Calculated properties

Task: estimate the r²SCAN+rVV10//rev-vdW-DF2 result for the reaction Rh(CH2CHCHCH2)(Cp)* → Rh(CH2CHCHCH)(Cp)* + H* on Rh(111) precovered with 12.7 H per nm² (A = 1.57 nm²) (remark: the same calculation in rev-vdW-DF2 missed its lab check on clean surfaces' barriers; an adsorbate's ring lies on the surface, and has nearly left its metal; an adsorbed state may be short-lived; the slab's lower magnetic state isn't used).
Answer: activation barrier from the adsorbed reactant 1.11 eV

Q: What does rev-vdW-DF2 give for N$_{2}$O* → N$_{2}$* + O* on Ir(111) precovered with 7.8 CO/nm² (A = 1.03 nm²) (remark: this method missed its lab check on clean surfaces' barriers; the layer rearranges into a higher form than its reference, and a lower one may exist)?
A: The activation barrier from the adsorbed reactant is 0.01 eV.